Computed values

With vdW-DF2, we obtain for ilmenite NiTiO₃ [R3̄] a maximum site-projected spin moment of 1.533 μ_B. In the lab, it shows an ordered moment of 2.25 μB (ilmenite, for Ni).
Calculations on Mg₂Hg₅STe₆ [Cm] with r2SCAN (remark: doubtful: the gap is so narrow that the bands may be inverted) yield a m_h* (harmonic average over directions) of 0.093 m₀.
With PBEsol, we obtain for Ta₅Cu [C2/m] (at the lattice parameters of Mo₅Cu) a mean density of states in a window of roughly ±0.2 eV centred on E_F of 0.808 states/eV per atom.
With PBEsol, we obtain for BaTiO₃ [I4/m] a formation energy of -3.10 eV atom⁻¹. When BaTiO3 (P4mm) is measured, the formation enthalpy is -1659.8 kJ/mol (298 K).
Calculations on Hf₃Se₂Te₄ [P3̄m1] with rVV10 yield a C33 of 42.56 GPa, a C44 of 12.54 GPa and a ν_VRH of 0.234.
Calculations on TiVInC [P6₃mc] with LDA yield a formation energy of -0.61 eV atom⁻¹.
With LDA, we obtain for PtCoCu₆ [P4/mmm] (+2.4% (001) biaxial strain) a net magnetization of 0.17 Bohr magnetons per atom.
With PBEsol, we obtain for CoAg₄Cu₃ [P3m1] (+1.5% equibiaxial strain in (101̄0), other strain components zero) a net magnetization of 0.21 Bohr magnetons per atom.